Ba8CuAu3 [C2/m] was studied in HSEsol+SOC (remark: doubtful: it includes the strain energy of another functional's geometry), where its energy of mixing from Ba2Cu and Ba2Au in the I4/mmm structure equals -2.691 meV/atom.